Crystal  Symmetry  System  Functional  Result
white tin (Sn)  -  +6.75% shear strain between [110] and [001]  HSE06  DOS within ~0.2 eV of EF 0.421 states/eV per atom; average Fermi velocity 13.98 10⁵ m/s
Zr₃O  R3̄c  +2% biaxial strain in the (11-20) plane  vdW-DF2  DOS within ~0.2 eV of EF 0.534 states/eV per atom; strain energy Es 7.778 meV/atom; average of the two in-plane principal stresses (tension taken as positive) 3.098 GPa
Ti₂MoN₃  Immm  -  PBEsol  DOS within ~0.2 eV of EF 0.449 states/eV per atom
CaZn₃In  I4mm  -1% biaxial strain in the (100) plane  PBEsol  DOS within ~0.2 eV of EF 0.413 states/eV per atom; strain energy Es 1.121 meV/atom; average of the two in-plane principal stresses (tension taken as positive) -0.879 GPa